Computed values

[DFT-r2SCAN] tetragonal Pt2RuZr3 in P4/mmm, #123: N(E) within ~0.4 eV of EF = 0.702 states/eV per atom, highest zone-center phonon frequency of the computed cell = 222.4 cm-1
[r2SCAN+SOC] monoclinic Hg7S2Se2Te3 in C2/m, #12: N(E) within ~0.4 eV of EF = 0.392 states/eV per atom
[DFT (LDA)] cubic Zr3As4 in I-43d, #220: N(E) within ~0.4 eV of EF = 0.277 states/eV per atom
[DFT-r2SCAN] orthorhombic Cu2PtNiSr4P4 in Imm2, #44 (remark: doubtful): N(E) within ~0.4 eV of EF = 0.299 states/eV per atom
[DFT-HSE06] hexagonal AlMgB4 in P6/mmm, #191, superlattice period 2 + 2: N(E) within ~0.4 eV of EF = 0.097 states/eV per atom
[DFT (LDA)] rhombohedral Rh3CoSe8 in R-3m, #166: N(E) within ~0.4 eV of EF = 0.862 states/eV per atom
[DFT-PBEsol] monoclinic GaPV2O8 in C2/m, #12: N(E) within ~0.4 eV of EF = 0.407 states/eV per atom, spin polarization P close to the Fermi level = 93.82 %, G_VRH = 34.09 GPa, Hill-averaged Young's modulus = 91.60 GPa, largest single-site spin moment (m_max) = 0.698 Bohr magnetons, Poisson's ratio (Voigt–Reuss–Hill average) = 0.344
[DFT-PBEsol] tetragonal AlCu3 in P4/mmm, #123: N(E) within ~0.4 eV of EF = 0.297 states/eV per atom
[DFT-HSE06] rhombohedral V3ZrTi4C4 in R3m, #160: N(E) within ~0.4 eV of EF = 0.530 states/eV per atom
[DFT-r2SCAN] Lu3Bi2SbO6 in C2/m (remark: doubtful): N(E) within ~0.4 eV of EF = 0.175 states/eV per atom
[r2SCAN+D3(BJ)] monoclinic Pt10TaHf in C2/m, #12, -3% biaxial strain parallel to (001): N(E) within ~0.4 eV of EF = 0.677 states/eV per atom
[DFT-r2SCAN] orthorhombic Pd2NiNb3Ti6 in Cmmm, #65, strained +2.25% in shear between [100] and [001]: N(E) within ~0.4 eV of EF = 0.992 states/eV per atom, strain energy = 1.599 meV per atom, shear stress σs = 1.412 GPa